Calculated properties

Compound; Space group; System; Method; Remark; Result
wurtzite GaN; P63mc, hexagonal; arsenic hopping between interstitial positions, path: the lowest for long-range travel within one plane, charge +3; DD-r2SCAN; "a rival form or path lies close; not checked against measurements"; "migration volume ΔV_m = ∂E_m/∂P 0.4 Å^3; slope of migration energy vs. tensile biaxial strain in the (001) plane -212 meV/%; min. dE_m/dε over orientations (uniaxial stress ∥ [100], tensile ε > 0) -138 meV/%; highest change in migration barrier per unit tensile strain over all orientations, uniaxial stress along [100] -29 meV/%"
ordered Hf0.5Zr0.5O2; Pc, monoclinic; nitrogen hopping between interstitial positions, an ordered alloy, path: the lowest for long-range travel along one line, charge -3; PBEsol; "a rival form or path lies close; not checked against measurements"; "migration volume ΔV_m = ∂E_m/∂P -2.3 Å^3; slope of migration energy vs. tensile biaxial strain in the (001) plane 121 meV/%; strain sensitivity of the diffusion (migration) barrier, ∂E_m/∂ε, uniaxial stress along [100], tension positive 60 meV/%"
zinc-blende GaAs; -; vacancy-mediated aluminum diffusion on the gallium sublattice, path: the lowest for long-range travel, charge -3; r2SCAN; "a rival form or path lies close; this method missed its lab check"; "migration volume ΔV_m = ∂E_m/∂P 1.2 Å^3; biaxial strain sensitivity of the activation energy for migration, (001) plane, tension positive, signed minimum over orientations -50 meV/%; biaxial strain sensitivity of the activation energy for migration, (001) plane, tension positive, signed maximum over orientations 81 meV/%; min. dE_m/dε over orientations (uniaxial stress ∥ [110], tensile ε > 0) -27 meV/%; highest change in migration barrier per unit tensile strain over all orientations, uniaxial stress along [110] 55 meV/%"
Si-I; -; nitrogen hopping between interstitial positions, path: the lowest for long-range travel, charge -1; r2SCAN; this method missed its lab check; "migration volume ΔV_m = ∂E_m/∂P -8.3 Å^3; biaxial strain sensitivity of the activation energy for migration, (001) plane, tension positive, signed minimum over orientations -46 meV/%; biaxial strain sensitivity of the activation energy for migration, (001) plane, tension positive, signed maximum over orientations 282 meV/%; min. dE_m/dε over orientations (uniaxial stress ∥ [110], tensile ε > 0) -21 meV/%; highest change in migration barrier per unit tensile strain over all orientations, uniaxial stress along [110] 207 meV/%"
ferroelectric orthorhombic HfO2; -; sulfur hopping between interstitial positions, path: the lowest for long-range travel along one line, charge -2; HSE06; "a rival form or path lies close; not checked against measurements"; "migration volume ΔV_m = ∂E_m/∂P -0.4 Å^3; slope of migration energy vs. tensile biaxial strain in the (001) plane 47 meV/%; strain sensitivity of the diffusion (migration) barrier, ∂E_m/∂ε, uniaxial stress along [100], tension positive -11 meV/%"
3C-SiC; F-43m, cubic; chlorine hopping between interstitial positions, path: the lowest for long-range travel, charge +1; PBEsol; "a rival form or path lies close; not checked against measurements"; "migration volume ΔV_m = ∂E_m/∂P 1.2 Å^3; biaxial strain sensitivity of the activation energy for migration, (001) plane, tension positive, signed minimum over orientations -53 meV/%; biaxial strain sensitivity of the activation energy for migration, (001) plane, tension positive, signed maximum over orientations 43 meV/%; min. dE_m/dε over orientations (uniaxial stress ∥ [110], tensile ε > 0) -74 meV/%; highest change in migration barrier per unit tensile strain over all orientations, uniaxial stress along [110] 120 meV/%"
cubic diamond (C); -; germanium hopping between interstitial positions, path: the lowest for long-range travel, charge 0; PBEsol; "a change of spin could lower the barrier; the same calculation in r2SCAN missed its lab check"; "migration volume ΔV_m = ∂E_m/∂P 1.2 Å^3; biaxial strain sensitivity of the activation energy for migration, (001) plane, tension positive, signed minimum over orientations -377 meV/%; biaxial strain sensitivity of the activation energy for migration, (001) plane, tension positive, signed maximum over orientations 227 meV/%; min. dE_m/dε over orientations (uniaxial stress ∥ [110], tensile ε > 0) -347 meV/%; highest change in migration barrier per unit tensile strain over all orientations, uniaxial stress along [110] 288 meV/%"
diamond-cubic Ge; -; nickel hopping between interstitial positions, path: the lowest for long-range travel, charge 0; PBEsol; "an unconfirmed saddle; the same calculation in r2SCAN missed its lab check"; "migration volume ΔV_m = ∂E_m/∂P -3.4 Å^3; biaxial strain sensitivity of the activation energy for migration, (001) plane, tension positive, signed minimum over orientations 16 meV/%; biaxial strain sensitivity of the activation energy for migration, (001) plane, tension positive, signed maximum over orientations 18 meV/%; min. dE_m/dε over orientations (uniaxial stress ∥ [110], tensile ε > 0) -6 meV/%; highest change in migration barrier per unit tensile strain over all orientations, uniaxial stress along [110] 22 meV/%"